formula & symmetry & system & theory & remark & result \\
\hline
(110) full-Heusler Ru$_{2}$TiSn surface & - & 4.4 Å film & DFT (LDA) & doubtful & density of states within about 0.2 eV of the Fermi level 0.901 states/eV per atom \\
ScPdZn & Cmcm & (100) surface, 6.4 Å film & DFT (PBEsol) & - & density of states within about 0.2 eV of the Fermi level 0.784 states/eV per atom \\
(111) Co3 Fe1 surface & Pm$\bar{3}$m & 4.0 Å film & LDA (VWN) & - & density of states within about 0.2 eV of the Fermi level 1.387 states/eV per atom; spin polarisation near the Fermi level -65.65 %; largest spin moment on one atom 2.620 μB \\
(10$\bar{1}$1) AlB2-type NbB$_{2}$ surface & - & 4.2 Å film & DFT (r2SCAN) & - & density of states within about 0.2 eV of the Fermi level 0.258 states/eV per atom \\
PtNiGeSi & Pmc21 & (010) surface, 11.8 Å film & DFT (PBEsol) & - & density of states within about 0.2 eV of the Fermi level 0.474 states/eV per atom \\
(110) C2 Ta1 V1 surface & P4/mmm & 4.4 Å film & DFT (PBEsol) & - & density of states within about 0.2 eV of the Fermi level 0.450 states/eV per atom \\
(001) Pd1 S1 Se1 surface & P2$_{1}$/c & 11.6 Å film & DFT (PBEsol) & - & density of states within about 0.2 eV of the Fermi level 0.277 states/eV per atom \\
(001) Ni4 Pd1 surface & C2/m & 10.6 Å film & DFT (r2SCAN) & - & density of states within about 0.2 eV of the Fermi level 1.140 states/eV per atom; spin polarisation near the Fermi level -74.15 %; largest spin moment on one atom 0.959 μB \\
TiAl4 & R-3m & - & DFT (PBE) & - & density of states within about 0.2 eV of the Fermi level 0.580 states/eV per atom \\
ordered Hf$_{0.5}$Zr$_{0.5}$STe & Pm & - & DFT (LDA) & - & density of states within about 0.2 eV of the Fermi level 0.219 states/eV per atom \\
(010) orthorhombic Co$_{2}$P surface & - & 5.2 Å film & DFT (PBEsol) & - & density of states within about 0.2 eV of the Fermi level 1.328 states/eV per atom \\
CsCl-type AuMg & - & - & DFT (PBEsol) & - & density of states within about 0.2 eV of the Fermi level 0.281 states/eV per atom; mean Fermi velocity 13.43 10⁵ m/s \\
AlB2-type YB2 & P6/mmm & (11-20) surface, 6.5 Å film & DFT (PBEsol) & - & density of states within about 0.2 eV of the Fermi level 0.612 states/eV per atom \\
(010) Si1 Ti1 surface & Cmmm & 8.4 Å film & DFT (r2SCAN) & - & density of states within about 0.2 eV of the Fermi level 0.734 states/eV per atom \\
Pd1 Si2 Ti1 & P2$_{1}$/m & - & DFT (PBE) & - & density of states within about 0.2 eV of the Fermi level 0.331 states/eV per atom \\
Al4 Cu1 Pt1 & P4/mmm & - & DFT (r2SCAN) & - & density of states within about 0.2 eV of the Fermi level 0.329 states/eV per atom \\